Calculated properties

wurtzite GaN, gadolinium at the gallium position (Gd(Ga)), charge-neutral; r²SCAN; on-site force constant of Gd (softest direction) 19.0 eV/Å²; on-site force constant of Gd (intermediate direction) 22.1 eV/Å²; on-site force constant of Gd (stiffest direction) 22.1 eV/Å²